Simulation summary

[hybrid DFT (HSE06)] O6PbSn2Sr (#121), -1.5% (100) biaxial strain: lattice constant c = 8.112 Å, density = 7.969 g/cm³, mean distance to the nearest neighbour = 2.147 Å, shortest distance from Sn to its first shell of neighbours = 2.028 Å, longest distance from Sn to its first shell of neighbours = 2.052 Å, strain normal to the (100) plane = 1.252 %